Calculated properties

Ga4AlP2As3 [Imm2], +2.4% biaxial strain in the (010) plane, other dimensions held by GGA-PBEsol -> hole conductivity effective mass (directional harmonic mean) 0.127 mₑ, median optical transition energy 3.952 eV, energy relative to the unstrained structure 13.30 meV/atom, mean biaxial stress (tension positive) 4.027 GPa
InGa4P2As3 [Imm2] by GGA-PBEsol -> hole conductivity effective mass (directional harmonic mean) 0.312 mₑ
Bi2CaO6 [P-31m], +1% biaxial strain in the (10-10) plane, other dimensions held by TM -> hole conductivity effective mass (directional harmonic mean) 3.809 mₑ
C2H4Se2 [Pna2_1] by PBEsol+D3(BJ) -> hole conductivity effective mass (directional harmonic mean) 2.096 mₑ